First-principles data

RuAl(110) (clean surface), O atom (bonded to C; one of 2 alike) of intact adsorbed W(CO)6, coverage 1.00 per nm² by r2SCAN+rVV10 (remark: at best metastable, as a reacted form is lower) -> O–C bond length 1.14 Å, Δz above the uppermost heavy atom of the adsorbate-free surface 4.9 Å
rutile TiO<sub>2</sub> with 1 Ti replaced by Al and 1 interstitial hydrogen in a supercell of 8 formula units, lowest arrangement found, (101) film clamped to the lattice of MoO2, space group P1 by r2SCAN+rVV10 (remark: not checked against measurements; for one orientation of the dopants) -> O character of the VBM 0.95, titanium character of the conduction-band-edge states 0.92, oxygen character of the conduction-band-edge states 0.08
zinc-blende GeSi (space group F-43m, #216), Se dopant on a Ge site (Se<sub>Ge</sub>), in the growth that favours it most, with chemical potentials relative to the elements of -0.77 eV for Se and 0 eV for Ge by r2SCAN with HSE06 band edges (remark: not checked against measurements) -> energy of formation for net charge +2 with the electron chemical potential at the VBM 1.47 eV, energy of formation for net charge +1 with the electron chemical potential at the VBM 1.82 eV, energy of formation for net charge 0 with the electron chemical potential at the VBM 2.58 eV, midgap formation energy 2.36 eV
hydrogen interstitial defect in a-In-Zn-O, In/Zn = 1/5, mean over sites by DD-PBE0 + transition-state theory with r2SCAN prefactors (remark: a learned potential made the glass; not checked against measurements; in r2SCAN it would probably ionise first at some sites; a larger cell would probably lower r2SCAN's barrier at some sites) -> base-10 logarithm of the transition-state-theory rate (per second) of the lowest-barrier H hop between metal neighbors, q = -1, 100 °C 0.1, base-10 logarithm of the transition-state-theory rate (per second) of the lowest-barrier H hop between metal neighbors, q = -1, 250 °C 3.9, base-10 logarithm of the transition-state-theory rate (per second) of the lowest-barrier H hop between metal neighbors, q = -1, 400 °C 6.0
amorphous Si<sub>3</sub>N<sub>4</sub> with 4.3×10¹⁴ cm⁻² NH<sub>2</sub> and 4.3×10¹⁴ cm⁻² NH, reaction N-H* + HfCl4 → N-HfCl3* + HCl at a full inhibitor layer of 2,2,6,6-tetramethyl-3,5-heptanedione (enol) (bound by Hthd + NH2* → C11H19O2* + NH3; 1.7 per nm²), less one molecule per cell,, 1.16 nm² cell by r2SCAN+rVV10 (remark: one patch of a glass that a learned potential made; the reference layer relaxed to a lower form; the slab has a lower form) -> r‡(Hf–N) for the reacting atoms 2.06 Å, reacting N-H distance at the transition state (shorter of two) 2.21 Å, longer reacting N-H distance at the transition state 3.92 Å, r‡(Hf–Cl) for the reacting atoms 3.88 Å, r‡(H–Cl) for the reacting atoms 1.30 Å
bare (111)-oriented rhodium surface, surface Rh atom (bonded to H and 9 Rh, and to C of the adsorbate; level with the adsorbate-free surface's top heavy atom) beside intact adsorbed Ta(NMe2)5, coverage 1.01 per nm² by PBEsol ΔSCF on r2SCAN+rVV10 geometries (remark: its lab check passed, but had no case like this; at best metastable, as a reacted form is lower) -> rhodium 3d5/2 electron binding energy below the Fermi level after calibration against a single experimental peak 306.91 eV, Rh 3d5/2 binding energy shift relative to the substrate peak -0.31 eV
monoclinic hafnium dioxide, N–Mg defect pair (N<sub>O</sub>–Mg<sub>Hf</sub>), charge +2, spin 1/2, on the O site with 3 Hf at a mean 2.08 Å, about C1 symmetry, nucleus: Hf with 6 O at 2.00 to 2.26 Å and 1 N at 2.61 Å, 2.61 Å from the atom with the most spin by r2SCAN on HSE06 geometries -> ∫(ρ↑ − ρ↓) dV over the atom's Voronoi cell 0.023 electrons
the aqueous cleavage of the Si-Si bond of Si(SiH3)2(OH)-SiH3 (a cluster model of silicon) by water, 6 further explicit waters, in pure water, associative path by ωB97M-V/SMD//B3LYP-D4 (remark: this method missed its lab check; the change with temperature is unreliable) -> overall free-energy barrier ΔG‡ (80 °C, largest climb from the reactants or any earlier minimum) 106.7 kJ/mol, log10 of the Eyring rate constant per bond (s⁻¹) in pure water at 80 °C -2.9, overall free-energy barrier ΔG‡ (160 °C, largest climb from the reactants or any earlier minimum) 123.4 kJ/mol, log10 of the Eyring rate constant per bond (s⁻¹) in pure water at 160 °C -1.9
diamond cubic elemental silicon, Mn–B defect pair (Mn<sub>i</sub>–B<sub>Si</sub>), charge 0, spin 2, about Cs symmetry, nucleus: Si with 4 Si at 2.35 to 2.47 Å and 1 Mn at 2.41 Å, 2.41 Å from the atom with the most spin by PBEsol on HSE06 geometries (remark: the isotropic part lacks core polarization) -> isotropic hyperfine constant a(²⁹Si) 8.40 MHz, ²⁹Si anisotropic hyperfine parameter b (with A∥ = a + 2b) 1.64 MHz
SiH<sub>3</sub>N(CH<sub>3</sub>)<sub>2</sub> + SiF<sub>2</sub> → CH<sub>3</sub>N(CH<sub>3</sub>)SiH<sub>2</sub>SiHF<sub>2</sub> (insertion, gas phase) by CCSD(T)//ωB97X-D3(BJ) (remark: the same calculation in ωB97M-V missed its lab check on activation energies) -> activation enthalpy ΔH‡ at 298 K for the singlet pathway from isolated reactants 70.0 kJ/mol
amorphous-phase InGaZnO<sub>4</sub>, O atom (bonded to 2 In and 2 Zn; 3.82 Å from the defect) at interstitial H (charge +1; as a hydroxyl; nearest metals Zn at 2.4 Å, Zn at 2.5 Å, Zn at 2.6 Å, In at 2.7 Å and Zn at 2.9 Å) by LAK on r2SCAN geometries (remark: such values missed their lab check; a learned potential made the glass; includes a lasting rearrangement of the glass) -> ¹⁷O quadrupole coupling C_Q (eQV_zz/h) 1.93 MHz
Ru (0001), bare, reaction Hf(MeCp)2Me(OMe) → C14H19HfO* + H* (by C-H scission; Hf(MeCp)2Me(OMe) = methoxo(methyl)bis(methylcyclopentadienyl)hafnium) at a full inhibitor layer of butanal (bound by butanal → C4H7O* + ½ H2; 3.8 per nm²), 1.57 nm² cell, gas at 10 Pa by transition-state theory on rev-vdW-DF2//r2SCAN+rVV10 (remark: not checked against measurements; a product has no bond to the surface, and might desorb; the inhibitors move aside, over an unknown barrier; with estimated vibrations) -> base-10 logarithm of the reverse rate coefficient in s⁻¹ at 250 °C 10.2
amorphous form of AlF<sub>3</sub>, reaction Al* + 3 F* + 2 HCOOH(g) → Al vacancy + AlF(HCOO)2(g) + 2 HF(g) at a top Al atom (originally bonded to 5 F), 1.39 nm² cell by rev-vdW-DF2//r2SCAN+rVV10 (remark: r2SCAN+rVV10 missed its lab check on which materials etch; one site of one small amorphous model) -> overall reaction energy per atom removed 3.61 eV
SiCl<sub>3</sub>N(CH<sub>3</sub>)<sub>2</sub> adsorbed on the (010) surface of ScSi with mixed Sc/Si termination (lattice parameters c < a < b) by optB88-vdW//rev-vdW-DF2 (remark: the same calculation in rev-vdW-DF2 missed its lab check; some starts fell apart, so it may be short-lived) -> adsorption energy (negative values indicate binding) -1.13 eV, formation energy w.r.t. CH<sub>4</sub>(g), NH<sub>3</sub>(g), SiH<sub>4</sub>(g), HCl(g) and H<sub>2</sub>(g) -2.35 eV
amorphous Al<sub>2</sub>O<sub>3</sub> with 7.2 OH/nm², reaction OH* + Si(nBu)(OH)3 → C4H11O3Si* + H2O (Si(nBu)(OH)3 = butyltrihydroxysilane), 1.11 nm² cell by optB88-vdW//r2SCAN+rVV10 (remark: not checked against measurements; one patch of a glass that a learned potential made; the slab has a lower form) -> reaction energy from the separated reactants to the adsorbed products -1.34 eV, reaction energy between isolated reactants and isolated products -0.46 eV, by-product desorption energy 0.87 eV
protolytic elimination of HCl from SiCl<sub>4</sub> + H<sub>2</sub>O<sub>2</sub> to form SiCl<sub>3</sub>OOH in the gas phase by PW6B95-D3(BJ)//ωB97X-D3(BJ) -> enthalpy change of the reaction at 298 K -3.0 kJ/mol
alpha-germanium, Au in an interstitial position (Au<sub>i</sub>), charge +1, no free-carrier scattering, 1e20 defects/cm³ by HSE06 (partly with r2SCAN force constants) + T-matrix and Boltzmann transport (remark: the same calculation in r2SCAN missed its lab check on dopants that give free carriers; rough, as an atom is too loosely held to be harmonic) -> lattice thermal conductivity at 300 K with a boundary scattering length of 20 nm 6.13 W/m·K, lattice thermal conductivity at 300 K with a boundary scattering length of 100 nm 10.4 W/m·K, lattice thermal conductivity at 300 K with a boundary scattering length of 1000 nm 14.9 W/m·K
amorphous phase of In-Ga-Zn-O with 3:2:1 cation stoichiometry, O atom (neighbours Ga at 1.89 Å (which has 3 O), Zn at 1.93 Å (4 O), In at 2.11 Å (5 O); 3.18 Å from the defect) at an O vacancy (charge 0; the missing O was bonded to 2 In, 1 Ga and 1 Zn; nearest metals Zn at 1.7 Å, Ga at 1.7 Å, In at 2.6 Å, In at 3.0 Å and In at 3.7 Å) by LAK on r2SCAN geometries (remark: such values missed their lab check; a learned potential made the glass) -> ¹⁷O quadrupole coupling C_Q (eQV_zz/h) 5.13 MHz, asymmetry parameter of the nuclear quadrupole interaction 0.73
the aqueous equilibrium [Zr(OH)2(H2O)6]²⁺ + NH3 ⇌ [Zr(NH3)(OH)2(H2O)5]²⁺ + H2O by LC-ωPBE-D3(BJ)/SMD//B3LYP-D4 with no outer waters (remark: not checked against measurements, and ωB97M-V/SMD's mean absolute error on binding constants is 8.1 log units) -> logarithmic equilibrium constant log K at 25 °C 3.7
the gas-phase ion-pair formation e⁻ + MoCl4(NCMe) → MoCl4⁻ + MeCN⁺ + e⁻, NCMe: acetonitrile by PBE0-D3(BJ)//ωB97X-D3(BJ) (remark: not checked against measurements) -> thermochemical reaction threshold ΔE(0 K) 9.91 eV
amorphous In–Ga mixed oxide, In:Ga = 2:1 in at.% by r²SCAN (remark: a learned potential made the glass) -> share of linked metal-oxygen polyhedra that share a corner 71 %, share of linked metal-oxygen polyhedra that share an edge 29 %, share of linked metal-oxygen polyhedra that share a face 0 %
W (110), bare, 1-octanethiol adsorbed, 1.48 nm² cell by transition-state theory on r2SCAN+rVV10 -> Arrhenius E<sub>a</sub> for molecular desorption at 250 °C 2.60 eV, log10 of the prefactor of molecular desorption in s⁻¹ at 250 °C 20.2, log10 k<sub>des</sub> (k<sub>des</sub> in s⁻¹) for desorption of the intact molecule at 150 °C -10.8, log10 k<sub>des</sub> (k<sub>des</sub> in s⁻¹) for desorption of the intact molecule at 250 °C -4.8, log10 k<sub>des</sub> (k<sub>des</sub> in s⁻¹) for desorption of the intact molecule at 350 °C -0.8, log10 k<sub>des</sub> (k<sub>des</sub> in s⁻¹) for desorption of the intact molecule at 450 °C 2.0
FSG dielectric (SiOF) with [F] = 7 at.% (Si<sub>36</sub>F<sub>8</sub>O<sub>68</sub>), reaction Si-O + HCl → Si-Cl + H-O of one molecule with one Si-O bond, at one 1.63 Å bond picked for a low transition state, with the attacked Si bonded to 4 O, and the leaving O to 2 Si at an angle of 132° to the bond by PBE0-D3(BJ) on r2SCAN+rVV10 geometries (remark: the glass is a bond-switching model) -> theoretical gamma-point energy gap of the simulation cell before exposure to the molecule 8.47 eV, theoretical Γ-point band gap of the supercell in the pre-reaction complex 7.96 eV, theoretical Γ-point electronic gap of the cell in the reaction's final state 8.09 eV
the gas-phase dissociation ZnEt(OSiH3)⁺ → Zn(OSiH3)⁺ + C2H5 by ωB97M-V//ωB97X-D3(BJ) (remark: not checked against measurements) -> fragmentation energy at 0 K 2.27 eV